DFT results

| formula | space group | system | method | remark | result |
|---|---|---|---|---|---|
| MgCdZn₄O₆ | P3, trigonal | (0001) plane strained biaxially by -3% | vdW-DF-C09 | - | theoretical smallest direct gap 0.924 eV |
| TaW₂Ti₄Nb₂ | C2/m, monoclinic | - | PBEsol | without LO-TO splitting | highest zone-center phonon frequency 244 cm-1 |
| TiGaBr6 | R-3 | - | r2SCAN | - | theoretical band gap 0.00 eV |
| Co₂NiCu₃Sn₂ | Pm, monoclinic | - | PBEsol | - | net magnetic moment 0.23 μB/atom |
| RuPdNi₂B₂ | Fmm2, orthorhombic | (010) plane strained biaxially by -2.4% | optB88-vdW | doubtful: the average over energy may be far from the value at the Fermi level itself, and can even change the other way | density of states within about 0.2 eV of the Fermi level 0.440 states/eV per atom |
| Co₃AgAl₄ | P3m1, trigonal | - | r2SCAN+rVV10 | - | transverse speed of sound in a polycrystal 2.720 km/s; elastic Debye temperature 380.8 K |
| MgBeCd4S6 | Cm | - | HSE06 | - | mean distance from the Cd site to its 4 nearest neighbours 2.552 Å |
| BaMg₂LaFe | P4/mmm, tetragonal | - | HSE06 | - | density of states within about 0.2 eV of the Fermi level 0.488 states/eV per atom |
| Ba₂Ca₂LiZn | Amm2, orthorhombic | - | LDA | doubtful: it relaxed to a cell whose proportions differ from the given one's by over 8% | density of states within about 0.2 eV of the Fermi level 0.914 states/eV per atom |
| Co₃CuAl₄ | P4/mmm, tetragonal | +1.2% strain applied along the [100] axis | PBEsol | - | density of states within about 0.2 eV of the Fermi level 0.417 states/eV per atom; energy relative to the unstrained cell 1.072 meV/atom; uniaxial stress, positive in tension 2.329 GPa |
| V4TiC5 | R-3m | - | PET-OMat-S (machine-learned potential) | - | elastic constant C44 216.1 GPa; Poisson's ratio (Hill average) 0.217; longitudinal speed of sound in a polycrystal 9.953 km/s; transverse speed of sound in a polycrystal 5.983 km/s; elastic Debye temperature 939.9 K |
| RuO4 | I-42m | - | sX-LDA | - | volume 14.0 Å³/atom |
| BaCu₂AlS₄ | I4̄2m, tetragonal | - | PBEsol | - | density of states within about 0.2 eV of the Fermi level 0.461 states/eV per atom |
| TiCr₂AlC₂ | P6₃/mmc, hexagonal | +1% strain applied along the [0001] axis | PBEsol | - | net magnetic moment 0.22 μB/atom |
| Mg2In2O5 | P63/mmc | - | r2SCAN | - | onset of strong absorption (10 per μm) 3.575 eV; reflectance at 589 nm 11.09 %; refractive index at 589 nm 1.998; extinction coefficient at 589 nm 0.001; refractive index at 193 nm 1.958; extinction coefficient at 193 nm 0.489 |
| Y₅Mo₂O₁₂ | C2/m, monoclinic | +1.5% strain applied along the [100] axis | HSE06 | - | net magnetic moment 0.05 μB/atom |